| formula | space group | case | method | remark | result |
|---|---|---|---|---|---|
| ordered HfSe₀.₅Te₁.₅ | P-3m1, No. 164 | - | r2SCAN+D3(BJ) | - | lattice parameter a 7.800 Å; cell length c 6.720 Å |
| Ba₃Au₂In₇ | R-3m, No. 166 | - | DFT-PBEsol | - | N(E) within ~0.4 eV of E_F 0.491 states/eV per atom; arithmetic mean of the Voigt and Reuss shear moduli 26.07 GPa; Young's modulus (Voigt–Reuss–Hill average) 66.19 GPa; elastic tensor component C11 77.80 GPa; elastic tensor component C12 24.93 GPa; elastic tensor component C13 36.35 GPa |
| BaLaNiBiO₆ | Cm, No. 8 | neutral Ba vacancy, relative to the pure elements, supercell of 40 atoms | DFT-PBEsol | - | defect formation energy 7.10 eV |
| LaFe | R-3m | (11-20) surface, 5.9 Å film | DFT-r2SCAN | - | N(E) within ~0.2 eV of E_F 0.904 states/eV per atom; electron spin polarization in an energy window around E_F -19.93 %; largest local magnetic moment (spin contribution) 2.683 μ_B |
| MoWVSnS8 | Cm | - | r2SCAN+D3(BJ) | - | N(E) within ~0.4 eV of E_F 0.209 states/eV per atom; electron spin polarization in an energy window around E_F 34.53 %; largest local magnetic moment (spin contribution) 1.234 μ_B; mixing enthalpy with respect to Imm2 W₂VSnS₈ and Imm2 Mo₂VSnS₈ -1.498 meV atom⁻¹ |
| InSb₂Se | - | neutral In vacancy in a sheet, 36 atoms per supercell | DFT-HSE06 | doubtful | WF 5.38 eV |
| ordered Mg₀.₅Zn₀.₃₇₅Cd₀.₁₂₅S | P1, No. 1 | - | PET-OMat-S (machine-learned potential) | - | speed of sound (shear waves, polycrystal) 2.715 km/s; elastic Debye temperature θ_D 321.8 K |
| ordered Hf₀.₇₅Zr₀.₂₅N | P-6m2, No. 187 | C incorporated on the N sublattice (next to 6 Hf), 1 out of 16 | DFT-r2SCAN | - | N(E) within ~0.4 eV of E_F 0.234 states/eV per atom |
| TiNb2Co4Ge4 | Imm2 | - | MACE-MPA-0 (machine-learned potential) | - | bulk modulus B 201 GPa |
| InSnI3 | C2/m | - | DFT (LDA) | - | reciprocal of the direction-averaged inverse hole effective mass 0.572 mₑ |
| BaCu2P2 | Cmme | - | r2SCAN+SOC | - | N(E) within ~0.4 eV of E_F 0.352 states/eV per atom |
| TaV₃Te₈ | R-3m, No. 166 | 2D slab, 1-layer | TM | doubtful: it includes the strain energy of another functional's geometry | E_f -0.31 eV per atom |
| MgZn₆Ga₂ | Immm, No. 71 | (0 1 0) face, film thickness 7.4 Å | r2SCAN+D3(BJ) | - | WF 4.32 eV |
| ordered BaGeAs₁.₅P₀.₅ | C2, No. 5 | - | DFT-PBEsol | - | calculated energy gap 0.00 eV |
| ordered Cd₀.₈Zn₀.₂Se₀.₄S₀.₄Te₀.₂ | C2, No. 5 | - | DFT-PBEsol | - | mixing enthalpy with respect to Imm2 Cd₄ZnS₄Te and Imm2 Cd₄ZnSe₄Te 2.579 meV atom⁻¹ |
| CoAg | P3m1, No. 156 | (11-20) face, film thickness 6.7 Å | DFT-HSE06 | - | calculated energy gap 0.00 eV |